Simulation summary

| Crystal | Symmetry | Method | 400–700 nm absorption cross section per volume of a sphere in water in the small-particle limit [μm²/μm³] | 700–1350 nm absorption cross section per volume of a sphere in water in the small-particle limit [μm²/μm³] |
|---|---|---|---|---|
| Ca$_2$BiF$_2$ | I4/mmm | r2SCAN | 40 | 1.5 |
| LaAuPb | P6$_3$/mmc | r2SCAN | 17 | 5.3 |
| Ti$_3$Ir$_2$In$_3$ | P$\bar{6}$2m | r2SCAN | 12 | 3.1 |
| Y$_2$Ru$_2$Ir$_3$B$_4$ | Fmmm | r2SCAN | 14 | 6.0 |